| compound | symmetry | system | functional | remark | result |
|---|---|---|---|---|---|
| Cu | No. 225 | cleavage through a sheet of Mg on Cu sites in the (111) plane, 4.52 Mg per nm² or 1 per 4 primitive cells of the plane, neutral cell, cut between atomic planes 2.06 Å apart | r2SCAN | - | traction (at a rigid opening of 0.25 Å) 16.8 GPa; traction (at a rigid opening of 0.45 Å) 20.3 GPa; traction (at a rigid opening of 0.5 Å) 20.4 GPa; traction (at a rigid opening of 0.65 Å) 19.7 GPa; traction (at a rigid opening of 0.9 Å) 16.7 GPa; traction (at a rigid opening of 1.4 Å) 10.0 GPa |
| InGaZnO4 (amorphous, low density, 4.75 g/cm³) | - | In atom (with a share of the trapped electrons; neighbours O at 2.11, 2.13 and 2.21 Å; nearest metal Zn at 2.53 Å; 1.99 Å from the defect) at an O vacancy (charge 0; the missing O was bonded to 1 In and 2 Zn; nearest metals In at 2.0 Å, Zn at 2.2 Å, Zn at 2.6 Å, Ga at 3.1 Å and Ga at 3.3 Å) | r2SCAN | such values missed their lab check, which had only other elements; a learned potential made the glass; includes a lasting rearrangement of the glass; the sign means little, as η is near 1 | quadrupole coupling C_Q of ¹¹⁵In -445 MHz; field-gradient asymmetry η 0.90 |
| freestanding (111)-oriented Hf0.5Zr0.5O2 thin film 5 cation layers thick, cut from the ferroelectric orthorhombic Pca2_1 phase | - | polar axis c, Hf and Zr in alternate planes, with 4 × (O replaced by 2 F) on each face per 45 Å² cell | r2SCAN+rVV10 | not checked against measurements | mean bond length in cation layer 1 (counted from the polarization's positive face) 2.096 Å; mean bond length in cation layer 2 (counted from the polarization's positive face) 2.135 Å; mean bond length in cation layer 3 (counted from the polarization's positive face) 2.127 Å; mean bond length in cation layer 4 (counted from the polarization's positive face) 2.118 Å; mean bond length in cation layer 5 (counted from the polarization's positive face) 2.108 Å |
| bare Ru(0001) facet | - | reaction WCl5 → WCl4* + Cl* (dissociative adsorption), 1.01 nm² cell | r2SCAN+rVV10 | not checked against measurements; other bonds change too | reaction energy (from the separated reactants to the product) -6.01 eV |
| dysprosium-doped ZrO2, monoclinic P21/c polymorph, 12.5% cation-site substitution, 3.12% of O sites vacant as compensation | - | stress-free, one quasi-random Zr28Dy4O62 cell | PBEsol | not checked against measurements | mean optical permittivity 5.13 |
| interstitially incorporated H close to where an amorphous HfO2 film meets a single layer of WS2 | - | 0.4 Å into the monolayer WS2 from interface 2, bonded to 1 O at charge +1, bonded to 1 Hf at charge -1 | TASK | one site in one model; one charge is only metastable; the same calculation in HSE06 missed its lab check | transition level above valence band of monolayer WS2 (+1/0) 4.09 eV; transition level above valence band of monolayer WS2 (+1/-1) 2.48 eV |
| octafluorocyclobutane adsorbed on AlN(0001), with NH2 on three in four of the top Al atoms and NH3 on the rest | - | coverage 1.00 per nm², intact | r2SCAN+rVV10 | the slab has an unscreened polarization field | net Bader charge on the adsorbate -0.03 e; vacuum level shift on adsorption 0.25 eV |
| H⁺ release from aqueous [Ce(C3H2O4)(H2O)8]⁺ with elimination of H2O to form dissolved [Ce(C3H2O4)(OH)(H2O)6] | - | ligand, in any protonation state: malonate | r2SCAN-D4/SMD//B3LYP-D4 with 12 explicit outer waters | the same calculation in ωB97M-V/SMD missed its lab check; the method's mean absolute error on like measurements is 2.6 log units; Ce's f orbital was held fixed, which can move it by several kJ/mol | pKa at 25 °C 2.1 |